First-principles data

HISS run on tin substituting for gallium together with added hydrogen near the amorphous Al2O3/amorphous InGaZnO4 interface, 0.6 Å from interface 1 on the amorphous InGaZnO4 side (remark: one site in one model; one charge is only metastable; the glass itself may hold the carrier; includes a wider rearrangement of the stack; the same calculation in HSE06 missed its lab check) finished: (+2/+1) charge transition level above the VBM of amorphous InGaZnO4 = 4.50 eV
r2SCAN+rVV10 on rev-vdW-DF2 geometries run on bare α-Al2O3(0001), ordered monolayer of the phosphonic acid C8H19O3P (R-PO(OH)2 → RPO3H* + H*, R = octyl, H* on a surface anion) (remark: not checked against measurements; a small difference, which magnifies errors; at one density or more, protons moved, so the layer isn't quite the equation's product; at one density or more, includes a rearrangement of the surface) finished: ΔE per added molecule (2.56 → 3.41 molecules/nm², ΔE < 0 favorable) = -1.9 eV, ΔE per added molecule (3.41 → 5.11 molecules/nm², ΔE < 0 favorable) = -4.3 eV
transition-state theory on optB88-vdW//r2SCAN+rVV10 (no better than guessing on published processes) run on bare W(110) versus amorphous SiO2 with 4.1 OH per nm², initial uptake of tetrakis(dimethylamido)zirconium after the inhibitor acetic acid (100 Pa; a full layer wherever it stays), precursor at 10 Pa (remark: r2SCAN+rVV10 missed its lab check on sticking probabilities; first steps on ideal surfaces, not a film's selectivity; one patch of a glass that a learned potential made; the limits are for a further step that takes 1 s or no time; the slab has a lower form; this approach missed its lab check on selectivity; uptake on SiO2 is rough; uptake on W(110) is rough) finished: log10 uptake-rate ratio, W(110) over SiO2, at 150 °C (lower bound) = -34.1, upper estimate of log10 of the uptake rate on W(110) relative to SiO2 at 150 °C = -26.3
ωB97M-V//ωB97X-D3(BJ) run on gas-phase dissociative ionization e⁻ + 2-C4F8 → CF3CFCFCF2 + F⁺ + 2 e⁻, parent molecule: (E)-octafluoro-2-butene finished: 0 K thermochemical threshold energy = 22.28 eV